Q: What does r²SCAN+rVV10 give for a Cl atom (bonded to H, and to Ru of the surface) of intact adsorbed HCl on clean (110) surface of RuAl (surface coverage 1.00 nm⁻²) (remark: at best metastable, as a reacted form is lower)?
A: The Cl-H bond distance is 1.29 Å, the chlorine–ruthenium bond distance to the surface is 2.56 Å and the vertical position with respect to the top non-H surface atom prior to adsorption is 2.7 Å.

Q: What does r²SCAN+rVV10 give for a Cl atom (bonded to H) of gaseous hydrogen chloride (HCl) (gas phase, single molecule)?
A: The Cl-H bond distance is 1.28 Å.